formula & space group & case & functional & remark & lowest principal elastic dipole moment at charge +1 and E$_{F}$ = E$_{v}$ (positive sign: defect expands the lattice) [eV] & P$_{2}$ (principal elastic dipole components ordered P$_{1}$ ≤ P$_{2}$ ≤ P$_{3}$, positive = expansive), q = +1, E$_{F}$ = E$_{VBM}$ [eV] & highest principal component of the elastic dipole tensor, P$_{max}$ (charge state +1, Fermi level at the valence band maximum, positive for expansion of the host) [eV] \\
\hline
diamond cubic Si & - & substitutional S impurity adjacent to a substitutional Pt impurity ($\mathrm{S_{Si}}$–$\mathrm{Pt_{Si}}$), ground-state configuration in each charge state & r2SCAN & - & -10.5 & -2.9 & 6.5 \\
4H-CSi & P6$_{3}$mc, #186 & O in an interstitial position adjacent to a Ga substitutional on Si ($\mathrm{O_{i}}$–$\mathrm{Ga_{Si}}$), ground-state configuration in each charge state & DD-r2SCAN & not checked against measurements & 14.2 & 15.9 & 31.1 \\